DFT results

[SOGGA11] hexagonal TiO (space group P-62m), Mg substitutional on Ti (6-fold site), site fraction 1/18: density of states within about 0.4 eV of the Fermi level = 0.186 states/eV per atom